First-principles data

## amorphous In-Ga oxide (In:Ga = 1:1), Ga atom (neighbours O at 1.82, 1.91, 1.94 and 2.03 Å; H at 1.62 Å; nearest metal Ga at 2.99 Å; 1.62 Å from the defect) at interstitial H (charge -1; as H on metal; nearest metals Ga at 1.6 Å, In at 2.0 Å, Ga at 2.7 Å, In at 2.7 Å and Ga at 3.3 Å)
HSE06 ΔSCF on r2SCAN geometries results
remark: not checked against measurements; a learned potential made the glass; usually not the lowest form at this charge; without the cell's charged background, about 0.2 eV higher per unit of positive charge
XPS chemical shift ΔE_b of the Ga 2p level relative to its mean in the defect-free film: -0.35 eV

## α-Al2O3 (R-3c), Ga on Al's site next to Zn on Al's site, charge -1, atom: Ga with 6 O at 1.87 to 2.11 Å, part of the defect
r2SCAN ΔSCF results
remark: such values missed their lab check, which had only other elements
ΔE_B(Ga 2p) relative to Ga_Al (q = 0): -0.51 eV
initial-state term of ΔE_B(Ga 2p) (reference: Ga on the Al site, defect charge 0): -0.52 eV
Ga 2p XPS shift due to final-state effects (referenced to gallium substituting for aluminum in the 0 charge state): 0.01 eV

## amorphous InGaZnO_x (In/Ga/Zn molar ratio 1/2/1), Ga atom (neighbours O at 1.80, 1.84 and 1.92 Å; H at 1.59 Å; nearest metal Ga at 2.79 Å; 1.59 Å from the defect) at an O vacancy holding one H (charge -1; as H on metal; the missing O was bonded to 1 In and 2 Ga; nearest metals Ga at 1.9 Å, In at 2.0 Å, Ga at 2.5 Å, Zn at 2.7 Å and In at 3.1 Å)
HSE06 ΔSCF on r2SCAN geometries results
remark: not checked against measurements; a learned potential made the glass; metals trap two of the electrons, and in HSE06 such forms are almost never as stable as charge +1; includes a lasting rearrangement of the glass; without the cell's charged background, about 0.2 eV higher per unit of positive charge
XPS chemical shift ΔE_b of the Ga 2p level relative to its mean in the defect-free film: 0.11 eV

## a-InGaO (In:Ga = 1:2), Ga atom (neighbours O at 1.80, 1.83 and 1.85 Å; H at 1.70 Å; nearest metal Ga at 3.03 Å; 1.7 Å from the defect) at an O vacancy holding one H (charge +1; as H on metal; the missing O was bonded to 1 In and 3 Ga; nearest metals Ga at 1.9 Å, Ga at 1.9 Å, Ga at 2.4 Å, In at 2.7 Å and Ga at 3.2 Å)
r2SCAN ΔSCF results
remark: not checked against measurements; a learned potential made the glass; without the cell's charged background, about 0.2 eV higher per unit of positive charge
XPS chemical shift ΔE_b of the Ga 2p level relative to its mean in the defect-free film: -0.03 eV

## amorphous Ga-Zn oxide (Ga:Zn = 1:1), Ga atom (with a share of the trapped electrons; neighbours O at 1.83, 1.92 and 1.94 Å; nearest metal Zn at 2.35 Å; 3.32 Å from the defect) at interstitial H (charge -1; as a hydroxyl; nearest metals Zn at 2.5 Å, Ga at 2.6 Å, Ga at 2.6 Å, Zn at 2.7 Å and Zn at 2.9 Å)
LAK ΔSCF on r2SCAN geometries results
remark: not checked against measurements; a learned potential made the glass; metals trap two of the electrons; without the cell's charged background, about 0.2 eV higher per unit of positive charge
XPS chemical shift ΔE_b of the Ga 2p level relative to its mean in the defect-free film: -0.91 eV

## a-GaZnO (Ga:Zn = 1:2), Ga atom (neighbours O at 1.80, 1.84, 1.88 and 1.90 Å; nearest metal Zn at 3.11 Å), pristine structure from quench run 5
HSE06 ΔSCF on r2SCAN geometries results
remark: not checked against measurements; a learned potential made the glass
XPS chemical shift ΔE_b of the Ga 2p level relative to its mean in the defect-free film: -0.20 eV

## amorphous InGaZnO4 of low density (5.24 g/cm³), nearest metal to an H on metal at an O vacancy holding one H (charge -1; with two electrons trapped on metals)
LAK ΔSCF on r2SCAN geometries results
remark: not checked against measurements; a learned potential made the glass; without the cell's charged background, about 0.2 eV higher per unit of positive charge; some sites may ionize in a larger cell; some sites include a lasting rearrangement of the glass; most sites are probably less stable than at charge +1
Ga 2p BE shift vs. the defect-free film's Ga mean (average of 16 Ga sites): -0.04 eV
minimum Ga 2p core-level binding-energy shift over 16 Ga sites (relative to the Ga mean in the defect-free film): -0.51 eV
Ga 2p chemical shift with respect to the average Ga 2p binding energy in the defect-free film, highest of 16 sites where that atom is gallium: 0.52 eV
mean core-level binding-energy shift ΔE_B of Ga 2p (13 sites bonded to 3 O and 1 H, zero at the Ga average of the defect-free film): 0.00 eV

## amorphous In-Ga oxide (In:Ga = 2:1), metal with a share of the trapped electrons at an O vacancy (charge 0)
LAK ΔSCF on r2SCAN geometries results
remark: not checked against measurements; a learned potential made the glass; some sites may ionize in a larger cell; some sites aren't minima in HSE06; some sites include a lasting rearrangement of the glass
Ga 2p BE shift vs. the defect-free film's Ga mean (average of 16 Ga sites): -0.45 eV
minimum Ga 2p core-level binding-energy shift over 16 Ga sites (relative to the Ga mean in the defect-free film): -0.89 eV
Ga 2p chemical shift with respect to the average Ga 2p binding energy in the defect-free film, highest of 16 sites where that atom is gallium: 0.05 eV
1σ spread of the Ga 2p core-level binding-energy shift over 16 sites where that atom is Ga: 0.26 eV
Ga 2p core-level shift (CLS) averaged over the 12 sites with 3 O as bonded neighbours and referenced to the mean Ga binding energy in the defect-free film: -0.45 eV
Ga 2p core-level shift (CLS) averaged over the 4 sites with 4 O as bonded neighbours and referenced to the mean Ga binding energy in the defect-free film: -0.44 eV